## HfSTe, freestanding sheet
DFT-PBE results
density of states within about 0.2 eV of the Fermi level: 0.182 states/eV per atom

## FeSrSiO<sub>2</sub> in P4/mmm
DFT-PBE results
density of states within about 0.2 eV of the Fermi level: 0.483 states/eV per atom
spin polarisation near the Fermi level: -21.29 %
largest spin moment on one atom: 2.518 μB

## TiSnBa<sub>2</sub>O<sub>6</sub> in Fm-3m
DFT-PBE results
energy relative to the P4/mmm structure: -8.16 meV/atom

## Sn<sub>2</sub>GeSi<sub>7</sub> in Cm, +2% (010) biaxial strain
DFT-PBE results
longest distance from Si to its first shell of neighbours: 2.660 Å
strain normal to the (010) plane: -0.855 %

## Ti<sub>2</sub>HfC<sub>3</sub> in I4/mmm
MACE-MPA-0 (machine-learned potential) results
remark: without LO-TO splitting
top optical phonon: 663 cm-1

## YIn2Cu3O6 in C2/m, +2.4% uniaxial strain along [001]
DFT-HSE06 results
theoretical smallest direct gap: 2.331 eV

## MnCoNi2 in Pmmm, -1.6% biaxial strain in the (001) plane
DFT-PBEsol results
remark: not the ground state
theoretical band gap: 0.00 eV

## Ta<sub>2</sub>SiSe<sub>2</sub>, freestanding sheet, lattice fixed to that of Ta<sub>2</sub>SiS<sub>2</sub>
PBE+rVV10L results
theoretical band gap: 0.00 eV